Q: What does LAK on r²SCAN geometries give for an O atom (bonded to 2 In, 1 Ga and 1 Zn; 2.46 Å from the defect) at an O vacancy with two H 2.1 and 4.1 Å away (charge +2; as one H on metal and a hydroxyl; the missing O was bonded to 1 In and 2 Ga; the metals nearest to the vacant site are Ga at 2.4 Å, In at 2.5 Å, Ga at 2.6 Å, In at 3.2 Å and In at 3.3 Å) in a-In–Ga–Zn–O with cation ratio In:Ga:Zn = 3:2:1 (remark: such values missed their lab check; a learned potential made the glass)?
A: The C_Q (e²qQ/h) of ¹⁷O is -3.58 MHz.